Calculated properties

According to harmonic transition-state theory on RPBE//rev-vdW-DF2, the reaction Ir(acac)3* → Ir(CH3C(O)CC(CH3)O)(acac)2* + H* on Ir(211) precovered with 5.5 CH3 per nm² (1.82 nm² cell, acac: acetylacetonate) (remark: any barrier to entering the layer is left out; may be too fast, as any rise to the separated fragments isn't counted) has a log₁₀ of the reaction probability per gas-surface collision at 300 °C, without blocking by the layer of -43.0.
At the harmonic transition-state theory on r2SCAN+rVV10//rev-vdW-DF2 level, the loss of one H atom from adsorbed NH3 to the Mo(321) surface, leaving NH2* and H*, at a CH2CHCH2 precoverage of 2.7 per nm² (1.11 nm² surface supercell) (remark: the same calculation in rev-vdW-DF2 missed its lab check on clean surfaces' barriers; any barrier to entering the layer is left out) shows a log₁₀ of the reaction probability per gas-surface collision at 300 °C, without blocking by the layer of -0.2.
According to harmonic transition-state theory on optB88-vdW//rev-vdW-DF2, the loss of one H atom from adsorbed HCOOH to the Rh(111) surface, leaving HCOO* and H*, at a PF3 precoverage of 3.0 per nm² (1.01 nm² surface supercell) (remark: the same calculation in rev-vdW-DF2 missed its lab check on clean surfaces' barriers; any barrier to entering the layer is left out) has a log₁₀ of the reaction probability per gas-surface collision at 300 °C, without blocking by the layer of 0.0.
At the harmonic transition-state theory on rev-vdW-DF2 level, the reaction Ru(CH2CHCH2)2(cod)* → Ru(CH2CHCH2)(cod)* + CH2CHCH2* on Ru(0001) precovered with 7.5 O per nm² (1.59 nm² cell, cod: 1,5-cyclooctadiene) (remark: this method missed its lab check on clean surfaces' barriers; any barrier to entering the layer is left out; the saddle is mainly another motion than the bond's breaking; may be too fast, as any rise to the separated fragments isn't counted) shows a log₁₀ of the reaction probability per gas-surface collision at 300 °C, without blocking by the layer of -2.4.